- Y3PdAl3Si2, film with its surfaces parallel to the (10-10) planes, approximately 12 Å thick, indexed in the ordered unit cell, with Gd on the outermost Y sites: PBEsol vacuum work function 2.8 eV
- Sc3Pd7 (C2/m), (100)-oriented surface, 14.1-Å-thick slab: WC vacuum work function 3.4 eV
- 2H-niobium(IV) telluride, 2D sheet, 2 layers thick: BEEF-vdW vacuum work function 5.3 eV
- TiIrCuAl (F-43m), (110)-oriented surface, 8.5-Å-thick slab: r2SCAN vacuum work function 4.4 eV
- La2BiS (R-3m), (10-10)-oriented surface, 7.6-Å-thick slab: r2SCAN vacuum work function 2.9 eV
- Fe3Al2 (Fdd2), (100)-oriented surface, 8.6-Å-thick slab: r2SCAN vacuum work function 4.7 eV
- Pt2AuZn6 (C2/m), (001)-oriented surface, 15.7-Å-thick slab: r2SCAN+SOC vacuum work function 4.0 eV
- SrCaPdGa (Amm2), (010) surface, 10.9 Å film: HSE06 vacuum work function 2.9 eV
- RhZn, film with its surfaces parallel to the (110) planes, roughly 10 Å in thickness, outermost Rh sites occupied by Au: LDA vacuum work function 5.2 eV
- Ti2Co3Si (P63/mmc), (10-10)-oriented surface, 8.3-Å-thick slab: optB88-vdW vacuum work function 3.9 eV
- Ba5Mg (P4/mmm), (110)-oriented surface, 12.3-Å-thick slab: AM05 vacuum work function 0.6 eV
- YInBi2 (P4/mmm), (110)-oriented surface, 5.9-Å-thick slab: r2SCAN vacuum work function 4.0 eV
- AgAuPdSn (F-43m), (110)-oriented surface, 4.6-Å-thick slab: r2SCAN+rVV10 vacuum work function 4.4 eV
- LaPd5Ag2 (I4/mmm), (100)-oriented surface, 10.4-Å-thick slab: HSE06 vacuum work function 4.1 eV
- Ti5In (P-62m), (10-10)-oriented surface, 13.1-Å-thick slab: r2SCAN+SOC vacuum work function 3.1 eV
- MgRh2Zn2, film with its surfaces parallel to the (100) planes, approximately 14 Å thick, indexed in the ordered unit cell, with Cd on the outermost Zn sites: r2SCAN vacuum work function 4.1 eV
- Pt2Al3 (P-3m1), (11-20)-oriented surface, 8.4-Å-thick slab: HSE06 vacuum work function 4.9 eV
- Nb, (001) film, about 14 Å thick, with Ta for the outermost Nb: HSE12 vacuum work function 5.1 eV
- Zr3Rh2PdAl3 (P-62m), (10-10)-oriented surface, 18.5-Å-thick slab: HSE06 vacuum work function 3.8 eV
- CaCoNi2Ga4 (R-3m), (11-20)-oriented surface, 10.0-Å-thick slab: r2SCAN+rVV10 vacuum work function 4.3 eV
- Au4Cu (I4/mmm), (001) surface, 9.7 Å film: HSE06 vacuum work function 5.1 eV
- CaInF6 (Fm-3m), (001)-oriented surface, 12.9-Å-thick slab: r2SCAN vacuum work function 10.1 eV
- BaY2Ag3, film with its surfaces parallel to the (110) planes, approximately 8 Å thick, indexed in the ordered unit cell, with Eu on the outermost Ba sites: r2SCAN vacuum work function 3.1 eV
- BaHfAu2Ga2 (P-6m2), (11-20)-oriented surface, 6.7-Å-thick slab: PBEsol vacuum work function 3.7 eV
- V4MoMn5 (P4/mmm), (110) surface, 8.1 Å film: HISS vacuum work function 4.9 eV
- CaCu2Si (R-3m), (10-10)-oriented surface, 5.9-Å-thick slab: LDA vacuum work function 4.0 eV
- NbWS3Se, S_Se^{×} in a sheet, calculated in a cell of 36 atoms: HISS (remark: doubtful) vacuum work function 6.2 eV
- AuSn2Bi (R3m), (11-20)-oriented surface, 8.5-Å-thick slab: PBEsol vacuum work function 4.1 eV
- CoNiGe, film with its surfaces parallel to the (10-10) planes, approximately 11 Å thick, indexed in the ordered unit cell, with Pt on the outermost Co sites: PBEsol vacuum work function 5.2 eV
- NiTa2Se6, P_Se (site 2 of 3) in a sheet, 1/18 substitution: HSE06 (remark: doubtful) vacuum work function 5.7 eV
- Sc2ZnAl3 (P63/mmc), (10-10)-oriented surface, 9.2-Å-thick slab: HISS vacuum work function 3.5 eV
- CrPd4Au4 (I4/mmm), (110)-oriented surface, 11.9-Å-thick slab: PBEsol (remark: not the ground state) vacuum work function 5.2 eV